[Boltzmann equation in PET-OMat, on a structure that the potential relaxed and DFT didn't] Al2MnO4 spinel, temperature: 300: mean ratio of phonon linewidth to phonon frequency at 300 K from the Boltzmann equation with MLIP force constants = 1.55 %, relative coherence contribution to the lattice thermal conductivity at 300 K (BTE, machine-learned potential) = 7.05 %, Γ_4ph/Γ_total of heat-carrying modes (300 K, BTE, ML potential) = 3.2 %, Λ at κ_cum/κL = 0.5 (MLP-based phonon BTE, 300 K) = 34.2 nm
[Boltzmann equation in PET-OMat, on a structure that the potential relaxed and DFT didn't] Ag2Co2InO12P3 in C2/c, temperature: 300: mean ratio of phonon linewidth to phonon frequency at 300 K from the Boltzmann equation with MLIP force constants = 3.71 %, relative coherence contribution to the lattice thermal conductivity at 300 K (BTE, machine-learned potential) = 40.47 %, Γ_4ph/Γ_total of heat-carrying modes (300 K, BTE, ML potential) = 12.1 %, Λ at κ_cum/κL = 0.5 (MLP-based phonon BTE, 300 K) = 2.9 nm
[Boltzmann equation in PET-MAD, on a structure that the potential relaxed and DFT didn't] O12Pb3Si3Y2 in P6_3/m, temperature: 300: mean ratio of phonon linewidth to phonon frequency at 300 K from the Boltzmann equation with MLIP force constants = 18.57 %
[Boltzmann equation in PET-OMat, on a structure that the potential relaxed and DFT didn't] CsO6Tl3V2 in Pm, temperature: 300: mean ratio of phonon linewidth to phonon frequency at 300 K from the Boltzmann equation with MLIP force constants = 9.18 %
[Boltzmann equation in PET-MAD, on a structure that the potential relaxed and DFT didn't] BaCs2O6Se2 in R-3m, temperature: 300: mean ratio of phonon linewidth to phonon frequency at 300 K from the Boltzmann equation with MLIP force constants = 18.80 %
[Boltzmann equation in PET-MAD, on a structure that the potential relaxed and DFT didn't] K6SrI8 in Fm-3m, temperature: 300: mean ratio of phonon linewidth to phonon frequency at 300 K from the Boltzmann equation with MLIP force constants = 5.49 %
[Boltzmann equation in PET-MAD, on a structure that the potential relaxed and DFT didn't] ITl in Pnma, temperature: 300: mean ratio of phonon linewidth to phonon frequency at 300 K from the Boltzmann equation with MLIP force constants = 12.00 %
[Boltzmann equation in PET-MAD, on a structure that the potential relaxed and DFT didn't] Rb2SnTe6Zn3 in C2/c, temperature: 300: mean ratio of phonon linewidth to phonon frequency at 300 K from the Boltzmann equation with MLIP force constants = 14.16 %
[Boltzmann equation in PET-MAD, on a structure that the potential relaxed and DFT didn't] AgRb2TaTe4 in P-1, temperature: 300: mean ratio of phonon linewidth to phonon frequency at 300 K from the Boltzmann equation with MLIP force constants = 8.12 %
[Boltzmann equation in PET-MAD, on a structure that the potential relaxed and DFT didn't] Na3OS3V in Pnma, temperature: 300: mean ratio of phonon linewidth to phonon frequency at 300 K from the Boltzmann equation with MLIP force constants = 7.47 %, relative coherence contribution to the lattice thermal conductivity at 300 K (BTE, machine-learned potential) = 27.59 %, Γ_4ph/Γ_total of heat-carrying modes (300 K, BTE, ML potential) = 23.6 %, Λ at κ_cum/κL = 0.5 (MLP-based phonon BTE, 300 K) = 7.8 nm
[Boltzmann equation in PET-MAD, on a structure that the potential relaxed and DFT didn't] Ag3O4V in C2/c, temperature: 300: mean ratio of phonon linewidth to phonon frequency at 300 K from the Boltzmann equation with MLIP force constants = 13.35 %
[Boltzmann equation in PET-MAD, on a structure that the potential relaxed and DFT didn't] Ag2Mg2Te3 in P6_3/mmc, temperature: 300: mean ratio of phonon linewidth to phonon frequency at 300 K from the Boltzmann equation with MLIP force constants = 12.38 %
[Boltzmann equation in PET-MAD, on a structure that the potential relaxed and DFT didn't] AsCs3Te3 in P2_13, temperature: 300: mean ratio of phonon linewidth to phonon frequency at 300 K from the Boltzmann equation with MLIP force constants = 10.37 %
[Boltzmann equation in PET-OMat, on a structure that the potential relaxed and DFT didn't] SrIr2O6 in P-31m, temperature: 300: mean ratio of phonon linewidth to phonon frequency at 300 K from the Boltzmann equation with MLIP force constants = 1.29 %, relative coherence contribution to the lattice thermal conductivity at 300 K (BTE, machine-learned potential) = 2.39 %, Γ_4ph/Γ_total of heat-carrying modes (300 K, BTE, ML potential) = 8.0 %, Λ at κ_cum/κL = 0.5 (MLP-based phonon BTE, 300 K) = 31.3 nm
[Boltzmann equation in PET-OMat, on a structure that the potential relaxed and DFT didn't] MgNiO2 in R-3m, temperature: 300: mean ratio of phonon linewidth to phonon frequency at 300 K from the Boltzmann equation with MLIP force constants = 1.34 %, relative coherence contribution to the lattice thermal conductivity at 300 K (BTE, machine-learned potential) = 1.61 %, Γ_4ph/Γ_total of heat-carrying modes (300 K, BTE, ML potential) = 6.9 %, Λ at κ_cum/κL = 0.5 (MLP-based phonon BTE, 300 K) = 30.7 nm
[Boltzmann equation in PET-MAD, on a structure that the potential relaxed and DFT didn't] Ca2MgC3O9 in C2, temperature: 300: mean ratio of phonon linewidth to phonon frequency at 300 K from the Boltzmann equation with MLIP force constants = 8.10 %